| Compound | System | Method | Remark | Bader charge of the S atom in the top atomic layer [e] |
|---|---|---|---|---|
| clean diamond(001)-2×1 slab | neutral S atom on C's site, in-plane supercell area 1.01 nm² | r2SCAN+rVV10 | a carrier lies partly on the slab's underside; the reference's carrier lies at the surface, so it depends on that one's depth | 0.32 |